a RuAl(110)/Pca2_1-Hf<sub>0.5</sub>Zr<sub>0.5</sub>O<sub>2</sub>(001)/RuAl(110) heterostructure under short-circuit boundary conditions (8 cation planes thick, ordered alloy, CsCl-type RuAl strained to fit the film, abrupt single-domain model, polarization counted from cubic fluorite, polarized from bottom to top, with one O moved from the film's outermost layer into the electrode at the bottom interface, one per 79 Å², neutral cell) was studied in r²SCAN+rVV10 (remark: not checked against measurements), where its distance from the moved O to the nearest O (after relaxation) equals 2.64 Å and its distance from the moved O to the nearest Al (after relaxation) equals 1.80 Å.